A sheet of ScOBr [Pmmn] (3 layers) was studied in HSE06+D3(BJ), where its E<sub>vac</sub> − E<sub>VBM</sub> equals 8.07 eV.